{"compound": "WF6 precursor or reactant on an unpassivated α-Al2O3(0001) surface", "system": "coverage 0.73 × 10¹⁴ cm⁻², molecular state", "method": "ωB97M-V//r²SCAN+rVV10", "remark": "not checked against measurements; partly dissociated, with a bond stretched by over 18%; at best metastable, as a reacted form is lower in r2SCAN+rVV10; a bond of the surface opens", "E_slab+ads − E_slab − E_ads,free [eV]": -2.13}
{"compound": "Si0.5Ge0.5(100), with OH on each dimer's Si and H on its Ge, on alternate sides of the row", "system": "reaction O-H* + SiMe3(NMe2) → O-SiMe3* + HNMe2 (SiMe3(NMe2) = (dimethylamino)trimethylsilane), 1.22 nm² of surface per supercell", "method": "optB88-vdW//r²SCAN+rVV10", "remark": "r2SCAN+rVV10 missed its lab check on barriers; one random arrangement of the alloy", "activation energy from the adsorbed state [eV]": 0.46, "energy of the transition state with respect to the separated reactants [eV]": -0.53}
{"compound": "polar orthorhombic (Pca21) Hf0.5Zr0.5O2 with Ti on 6.25% of the cation sites", "system": "(001) film at -2% biaxial strain, one quasi-random Hf15Zr15Ti2O64 cell, uniform polarization reversal through the tetragonal structure", "method": "PBEsol", "remark": "the same calculation in r2SCAN+rVV10 missed its lab check; real films switch at far lower fields", "theoretical intrinsic coercivity from the steepest slope of the polarization-reversal path, forward [MV/cm]": 13.9, "intrinsic switching field from the maximum slope of the energy path, backward [MV/cm]": 15.4}
{"compound": "4H-silicon carbide", "space_group": "P6_3mc, no. 186", "system": "hydrogen-vacancy pair (H_i–Va_C), 4H polytype, charge +3, on the C site with 4 Si at 1.89 Å, atom: C with 4 Si at 1.82 to 1.94 Å, 3.1 Å from the defect", "method": "PBEsol ΔSCF on r²SCAN geometries", "remark": "such values missed their lab check", "ΔEB(C 1s) relative to the same site in the perfect lattice [eV]": 1.40, "C 1s XPS chemical shift vs. the mean of all carbon sites in the defect-free crystal [eV]": 1.43}
{"compound": "gas-phase dissociative ionization e⁻ + BHEt2 → BHEt⁺ + C2H5 + 2 e⁻", "method": "PBE0-D3(BJ)//ωB97X-D3(BJ)", "remark": "not checked against measurements", "minimum energy thermochemically required for the reaction at 0 K [eV]": 11.08}
{"compound": "amorphous InGaZnO4 of low density (5.24 g/cm³)", "system": "O atom (neighbours Ga at 1.82 Å (which has 4 O), Zn at 2.01 Å (4 O), Zn at 2.01 Å (4 O), Zn at 2.09 Å (4 O)), defect-free, quenched sample 4, 1 eV broadening, energy scale calibrated to ZnO's measured peak", "method": "r²SCAN with a full core hole", "remark": "such values missed their lab check; a learned potential made the glass", "leading-edge position of the O K-edge XAS at σ_abs = 0.25 Mb [eV]": 532.46, "center of mass of the O K-edge XAS spectrum between 528 and 548 eV [eV]": 538.53, "E_peak of the O K-edge absorption (single peak) [eV]": 535.7}
{"compound": "SiMe2(NMe2)2 adsorbed on Ru(0001), with a full layer of H in fcc hollows", "system": "coverage 0.99 per nm², reacted: SiC6H19N2 (with H from the surface, unbound)", "method": "rev-vdW-DF2", "remark": "not checked against measurements; other products may be lower", "reactive adsorption energy E_ads vs. gas-phase adsorbate (more negative = stronger binding) [eV]": -0.72}
{"compound": "reaction CO* → C* + O* on Al/Ni-terminated NiAl(110) precovered with 4.3 CO per nm²", "system": "slab area 0.94 × 10⁻¹⁴ cm² per cell", "method": "optB88-vdW//rev-vdW-DF2", "remark": "the same calculation in rev-vdW-DF2 missed its lab check on clean surfaces' barriers", "reaction barrier measured from the adsorbed reactant [eV]": 1.63, "activation energy of the reverse reaction from the separately adsorbed products [eV]": 2.12, "apparent activation energy relative to the gas-phase reactant [eV]": 0.42, "ETS(covered) − ETS(clean), both relative to the gas phase [eV]": 0.12}